When Mn substitution for Si at the (131) TB of C54 TiSi2 (substituting on the most open Si site, one solute atom per 0.73 nm², with a the shortest axis and c the longest) is calculated with DFT (r2SCAN) (remark: not checked against measurements), the E_seg relative to a substitutional site in bulk TiSi2 (negative if bound) is -0.72 eV.